Simulation summary

## monoclinic HfO2(010) sandwiched between TiN(001) electrodes with an excess of 3.7 O atoms/nm², mean line of the regular Ti atoms inside the electrode in a stack
PBEsol on r2SCAN geometries results
remark: one small model of the interface
spread (standard deviation) of initial-state 2p core-level shifts among titanium atoms: 0.02 eV